DFT results

When magnesium indium sulfide (P-42m) is calculated with hybrid DFT (HSE06), the calculated band gap is 2.78 eV.
We ran hybrid DFT (HSE06) on BeHgMnSe3 (Imm2) (with the lattice vectors of BeHgCdSe3) and found that its net magnetic moment is 0.83 μB per atom.
When Rh2PdAl (I4/mmm) (with the lattice vectors of Rh2PdSn) is calculated with DFT (PBEsol), the resistivity from phonons at 300 K (in the basal plane) is 69.29 μΩ cm, the resistivity from phonons at 300 K (along c) is 83.08 μΩ cm, the electron-phonon coupling constant λ is 0.872 and the electrons' mean free path at 300 K is 1.780 nm.
When zirconium disulfide (R-3m) is calculated with HISS, the calculated smallest direct gap is 2.848 eV.
We ran SOGGA on V5RhSi2 (P-4m2) (remark: doubtful: it includes the strain energy of another functional's geometry) and found that its formation energy is -0.66 eV per atom.
When LuHfN (P-6m2) is calculated with DFT (PBEsol), the elastic constant C33 is 240.1 GPa, the elastic constant C44 is 56.79 GPa, the Poisson's ratio (Hill average) is 0.236, the longitudinal speed of sound in a polycrystal is 4.394 km/s, the transverse speed of sound in a polycrystal is 2.583 km/s and the elastic Debye temperature is 336.8 K.
When Ga4NAs2Sb (I-42m) is calculated with DFT (r2SCAN), the lowest optical phonon at the zone centre (negative if imaginary) is 85.29 cm⁻¹, the mean lattice thermal conductivity at 300 K is 20.26 W/(m K), the lattice thermal conductivity across the c axis at 300 K is 21.35 W/(m K), the lattice thermal conductivity along the c axis at 300 K is 18.10 W/(m K) and the mean lattice thermal conductivity at 300 K with a single isotope of each element is 20.74 W/(m K).
We ran hybrid DFT (HSE06) on NiCu2In4 (R-3m) (with the lattice vectors of NiAu2In4) and found that its density of states within about 0.2 eV of the Fermi level is 0.419 states/eV per atom.